Calculated properties

Formula & Case & Functional & Result \\
\hline
intermediate of the reaction WF6 + Si(NH2)(OSiH3)3 → W(NH2)F5 + SiF(OSiH3)3 in the gas phase & singlet, with both the old and the new bonds; second reactant: a molecular model of an amino group on oxide; surface modeled: silicon oxynitride & ωB97X-D3(BJ) & W-F internuclear distance for the bond broken in going from reactants to products 2.17 Å; bond order (Mayer) of the W–F bond broken on going from reactants to products 0.39; Si-N internuclear distance for the bond broken in going from reactants to products 1.94 Å; bond order (Mayer) of the Si–N bond broken on going from reactants to products 0.83; r(W–N) for the bond made in the reaction 2.12 Å; Mayer bond index of the W-N bond that the reaction creates 0.79 \\
reactant-side complex (gas-phase silylation, WOF4 + SiH2Cl2 → WO(SiHCl2)F3 + HF) & spin-zero state & ωB97X-D3(BJ) & W-F internuclear distance for the bond broken in going from reactants to products 1.87 Å; bond order (Mayer) of the W–F bond broken on going from reactants to products 0.93; H-Si internuclear distance for the bond broken in going from reactants to products 1.47 Å; bond order (Mayer) of the H–Si bond broken on going from reactants to products 0.95; r(W–Si) for the bond made in the reaction 3.84 Å; Mayer bond index of the W-Si bond that the reaction creates 0.00 \\